Task: estimate the r²SCAN+rVV10 result for the Cs2CaI4(101) surface [No. 139].
Answer: surface energy 0.21 J/m²

Task: estimate the r²SCAN result for the (100) surface of BaAl2Ge2 [Pnma].
Answer: surface energy 0.83 J/m²

Task: estimate the r²SCAN result for the HfZr2(11-2) surface [No. 12].
Answer: surface energy 1.81 J/m²

Task: estimate the PBE result for the (001) surface of BaBe2Ge2 [I4/mmm].
Answer: surface energy 0.72 J/m²

Task: estimate the r²SCAN+rVV10 result for the LaAuSi(10-11) surface [No. 187].
Answer: surface energy 1.24 J/m²

Task: estimate the PBE result for the CeRh2(110) surface [No. 227] (another cut).
Answer: surface energy 1.57 J/m²

Q: What does r²SCAN+rVV10 give for the Ra3SiO(100) surface [No. 62]?
A: The surface energy is 0.52 J/m².

Task: estimate the PBE result for the LaAc3(111) surface [No. 221].
Answer: surface energy 0.61 J/m²

Q: What does r²SCAN give for the Ti2CuN(10-11) surface [No. 194]?
A: The surface energy is 1.91 J/m².

Q: What does r²SCAN+rVV10 give for the ThIrGe3(001) surface [No. 65]?
A: The surface energy is 1.84 J/m².

Q: What does PBE give for the SrLaPt(010) surface [No. 63]?
A: The surface energy is 0.31 J/m².

Q: What does r²SCAN+rVV10 give for the NaBaSrPt(0001) surface [No. 156]?
A: The surface energy is 0.24 J/m².

Q: What does r²SCAN give for the WAs2(10-1) surface [No. 12]?
A: The surface energy is 0.88 J/m².

Task: estimate the r²SCAN+rVV10 result for the (201) surface of BiSCl [Pnma].
Answer: surface energy 0.29 J/m²

Task: estimate the r²SCAN+rVV10 result for the (100) surface of ZrSeS [P2/m].
Answer: surface energy 0.34 J/m²

Task: estimate the r²SCAN+rVV10 result for the HfBeBi(001) surface [No. 129].
Answer: surface energy 0.21 J/m²